crystal & case & method & net spin on all the C atoms [electrons] & net spin on all the P atoms [electrons] & net spin on all the Sc atoms [electrons] & net spin on all the Si atoms [electrons] \\
\hline
4H-silicon carbide & defect pair of a Sc atom occupying a Si lattice site and a P atom occupying a Si lattice site, 4H polytype, charge state +1, S = 1/2, both on quasi-cubic Si sites, approximately C1 symmetry & DD-PBE0 on HSE06 geometries & 0.86 & 0.00 & 0.10 & 0.04 \\